DFT-PBEsol predicts that C diffusion along the Σ7 (0001) twist grain boundary in hcp Ru (remark: the same calculation in r2SCAN missed its lab check) has a segregation energy relative to the most stable site in bulk Ru (negative = favourable) of -1.35 eV.